## Zn2SnSiN4 (Pc, monoclinic)
Slack's formula on r2SCAN+rVV10's elastic constants results
Slack-model lattice thermal conductivity κL at 300 K: 10.4 W/(m·K)

## CuAl2PN4 (I-42m, tetragonal)
Slack's formula on r2SCAN's elastic constants results
Slack-model lattice thermal conductivity κL at 300 K: 29.7 W/(m·K)

## Ac4Ni3Pt2Hf5Ge4As2F10 (R3m, rhombohedral)
Slack's formula on r2SCAN's elastic constants results
Slack-model lattice thermal conductivity κL at 300 K: 2.5 W/(m·K)